Computed values

With r²SCAN, we obtain for a Ga atom (with a share of the trapped electrons; neighbours O at 1.90, 1.91 and 1.95 Å; nearest metal Ga at 2.50 Å; 1.36 Å from the defect) at an O vacancy (charge 0; the missing O was bonded to 3 Ga; nearest metals Ga at 1.4 Å, Ga at 1.8 Å, Ga at 2.2 Å, Ga at 3.4 Å and Ga at 3.4 Å) in amorphous In-Ga oxide (In:Ga = 1:5) (remark: not checked against measurements; a learned potential made the glass; with the core hole its sign may differ) a Ga 1s binding energy shift in the initial-state approximation, relative to the Ga mean in the pristine film of -0.03 eV and a ΔE_B(Ga 1s, initial state) with respect to the same site in the defect-free cell of 0.04 eV.
Calculations on a Ga atom (bonded to 4 O; 3.64 Å from the defect) at interstitial H (charge -1; as a hydroxyl; nearest metals Ga at 2.2 Å, Ga at 2.2 Å, Zn at 2.4 Å, Ga at 2.9 Å and Ga at 3.1 Å) in amorphous gallium zinc oxide with an atomic Ga:Zn ratio of 2:1 with r²SCAN (remark: not checked against measurements; a learned potential made the glass; metals trap two of the electrons; without the cell's charged background, about 0.2 eV higher per unit of positive charge; with the core hole its sign may differ) yield a Ga 1s binding energy shift in the initial-state approximation, relative to the Ga mean in the pristine film of -0.06 eV and a ΔE_B(Ga 1s, initial state) with respect to the same site in the defect-free cell of -0.21 eV.
With r²SCAN, we obtain for a Ga atom (with a share of the trapped electrons; neighbours O at 1.85, 1.87 and 1.96 Å; nearest metal Ga at 2.42 Å; 1.59 Å from the defect) at an O vacancy holding one H (charge -1; as H on metal; the missing O was bonded to 3 Ga; nearest metals Ga at 1.6 Å, Ga at 1.7 Å, Ga at 2.1 Å, Ga at 3.4 Å and Ga at 3.5 Å) in amorphous In-Ga-Zn-O (In:Ga:Zn = 1:4:1) (remark: not checked against measurements; a learned potential made the glass; metals trap two of the electrons, and in HSE06 such forms are almost never as stable as charge +1; without the cell's charged background, about 0.2 eV higher per unit of positive charge; with the core hole its sign may differ) a Ga 1s binding energy shift in the initial-state approximation, relative to the Ga mean in the pristine film of -0.36 eV and a ΔE_B(Ga 1s, initial state) with respect to the same site in the defect-free cell of -0.20 eV.
Calculations on a Ga atom (bonded to 4 O; 3.81 Å from the defect) at an O vacancy holding one H (charge +1; as H on metal; the missing O was bonded to 3 Ga; nearest metals Ga at 1.9 Å, Ga at 2.0 Å, Ga at 2.4 Å, Ga at 2.8 Å and Ga at 3.6 Å) in amorphous Ga2O3 with r²SCAN (remark: not checked against measurements; a learned potential made the glass; without the cell's charged background, about 0.2 eV higher per unit of positive charge; with the core hole its sign may differ) yield a Ga 1s binding energy shift in the initial-state approximation, relative to the Ga mean in the pristine film of 0.29 eV and a ΔE_B(Ga 1s, initial state) with respect to the same site in the defect-free cell of 0.19 eV.